First-principles data

A (100) surface slab of BaYb₂NiO₅ (t ≈ 7 Å, outermost Ni atoms replaced with Co) was studied in HSE (remark: doubtful: the run may have ended in a false, metastable or unconverged electronic or spin state; 4f moments left out), where its net spin moment equals 0.1 μB per atom. Within r2SCAN-L, orthorhombic FePtO₃ (Cmmm) is found to have a net spin moment of 0.6 μB per atom. Within GGA-PBEsol, a (110)-oriented orthorhombic Co₂Pt₂Cu surface (Imm2) (4.3 Å thin film) is found to have a net spin moment of 0.9 μB per atom. The (001) surface plane of vanadium dioxide(R) (5.6 Å thin film) was studied in r²SCAN, where its net spin moment equals 0.3 μB per atom. Within GGA-PBEsol, cubic CdCo₃O₄ (Pm3̄m) (remark: not the ground state) is found to have a net spin moment of 1.1 μB per atom. tetragonal Cd₄MnS₄Se (I4̄) was studied in r²SCAN, where its net spin moment equals 0.5 μB per atom. a (100)-oriented orthorhombic CoCrAs₂ surface (Pmn2₁) (10.4 Å thin film) was studied in HSE, where its net spin moment equals 1.0 μB per atom. Within HSE03, a (010)-oriented monoclinic ZrVS₄ surface (Pc) (6.0 Å thin film) is found to have a net spin moment of 0.2 μB per atom. Within r²SCAN, orthorhombic MnBiS₂Cl (Pnma) (remark: not the ground state) is found to have a net spin moment of 1.0 μB per atom. Co2Pt2Ni5 (C2/m) was studied in r²SCAN, where its net spin moment equals 0.9 μB per atom. a (100)-oriented tetragonal CoPt₂Ni surface (I4/mmm) (9.4 Å thin film) was studied in r²SCAN, where its net spin moment equals 1.0 μB per atom. Within r2SCAN+rVV10, a (001)-oriented tetragonal Ta₂Mn surface (I4/mmm) (4.8 Å thin film) is found to have a net spin moment of 0.3 μB per atom. Within GGA-PBEsol, monoclinic VFe₅C₂ (P2₁) is found to have a net spin moment of 0.4 μB per atom. Within optPBE-vdW, a (001)-oriented α-TeVO₄ surface (P2₁/c) (12.1 Å thin film) is found to have a net spin moment of 0.2 μB per atom. Within GGA-PBEsol, a (100) film of Mn5Ge (about 7 Å thick) (remark: doubtful) is found to have a net spin moment of 0.7 μB per atom. The (100) surface of UCuPO (P4/nmm) (3.7 Å film) was studied in LDA+U, where its net spin moment equals 0.5 μB per atom. monoclinic Cr₂Ag₂SbS₆ (C2/m) was studied in r²SCAN, where its net spin moment equals 0.5 μB per atom. Within GGA-PBEsol, orthorhombic Rh₆NiPt (Cmmm) (remark: doubtful: it relaxed to a cell whose proportions differ from the given one's by over 8%) is found to have a net spin moment of 0.1 μB per atom. The (100) surface of MnAg3S4 (I-42m) (11.2 Å film) was studied in GGA-PBEsol, where its net spin moment equals 0.2 μB per atom. a (100)-oriented orthorhombic gadolinium(III) telluride surface (Pnma) (11.9 Å thin film) was studied in LDA+U, where its net spin moment equals 2.8 μB per atom. Within r²SCAN, a (101̄0)-oriented trigonal Rb₂LiTiCl₆ surface (P3̄m1) (6.0 Å thin film) is found to have a net spin moment of 0.1 μB per atom. Within optPBE-vdW, a (111)-oriented cubic Ni₈N surface (Fm3̄m) (4.1 Å thin film) (remark: doubtful) is found to have a net spin moment of 0.3 μB per atom. Within rVV10, a (101)-oriented tetragonal Co₅Si surface (P4/mmm) (9.9 Å thin film) is found to have a net spin moment of 1.1 μB per atom. a (112̄0)-oriented hexagonal TaNb₂VN₄ surface (P6̄m2) (5.8 Å thin film) was studied in HSE (remark: doubtful), where its net spin moment equals 0.2 μB per atom.